Simulation summary

* GeAsSe (Pnna), substitutional bromine impurity at the selenium site (Br_Se), μ_Br − μ_Br(elemental) = 0 eV, μ_Se − μ_Se(elemental) = 0 eV: r2SCAN+rVV10 with HSE06 band edges (remark: not checked against measurements) formation energy with Fermi level at valence band top (charge -3) 7.27 eV
* Si(100)-(2×1), with one OH and one H on each dimer, and every OH on the same side of the row, F atom (in C4F5; bonded to C; F-C 1.32 Å; one of 4 alike) of reacted hexafluorobutadiene (split into C4F5 (on Si) and F (on Si)), coverage 0.85 per nm²: PBEsol ΔSCF on r2SCAN+rVV10 geometries (remark: not checked against measurements; the surface is metastable, as it has a lower form; other products may be lower) core-level F 1s binding-energy shift (relative to F bonded to C in gaseous C4F6, F-C 1.31 Å) -1.84 eV
* a shorted capacitor of wurtzite Ga0.67Sc0.33N (0001) between Pd(111) electrodes, 8 cation planes thick, ordered alloy with zigzag chains of the rarer cation, fcc Pd strained to fit the film, abrupt single-domain model: RPBE on r2SCAN+rVV10 geometries (remark: the same calculation in r2SCAN+rVV10 missed its lab check; includes any change in the interface's bonding) change in the electron barrier on polarization switching (pointing away from the electrode minus toward it) 0.16 eV
* GaN (wurtzite), Mg content 12.5% and Sn content 12.5% of cation sites, zero stress, one Ga36Mg6Sn6N48 special quasirandom structure (SQS): HSE06 on r2SCAN+rVV10 geometries (remark: this method missed its lab check) calculated band gap (counting any defect levels) 2.09 eV